monoclinic La2NiAg2 (C2/m) was studied in r²SCAN (remark: metallic, and in good metals electrons carry most of the heat), where its B/G equals 3.54, its longitudinal acoustic velocity equals 3.32 km/s, its transverse acoustic velocity equals 1.50 km/s, its mean sound velocity v_m equals 1.70 km/s, its characteristic Debye temperature Θ equals 173 K and its minimum lattice thermal conductivity equals 0.41 W/m-K.